Computed values

[r²SCAN] TiFeLaPbO₆ [F4̄3m, cubic]: largest spin moment on one atom = 4.099 μB
[r²SCAN] ScNi2VO6 [P21/m]: largest spin moment on one atom = 1.650 μB
[PBE+U] CoCu₂KF₇ [C2/c, monoclinic]: largest spin moment on one atom = 2.780 μB
[PBE+U] CoCuF₅ [Pnma, orthorhombic]: largest spin moment on one atom = 3.170 μB
[GGA-PBE] Mn₁₆V₁₂Sr [I4̄2m, tetragonal]: largest spin moment on one atom = 3.070 μB
[PBE+U] Gd5Sb2O10Br [C2/m]: largest spin moment on one atom = 6.840 μB
[HSE06+D3(BJ)-ATM] TiScY₂O₆ [I4/m, tetragonal]: largest spin moment on one atom = 0.520 μB
[GGA-PBE] FeCsS₂ [Immm, orthorhombic]: largest spin moment on one atom = 2.785 μB
[MS2] FeLi₂SiO₄ [Amm2, orthorhombic]: largest spin moment on one atom = 3.399 μB
[mBJ] ordered MnZr₀.₅Ti₀.₅O₃ [R3, rhombohedral] (remark: not the ground state): largest spin moment on one atom = 4.577 μB
[r²SCAN] CaMnP2O7 [P-1]: largest spin moment on one atom = 4.610 μB
[r²SCAN] Cd₃CoO₄ [Pm, monoclinic]: largest spin moment on one atom = 2.423 μB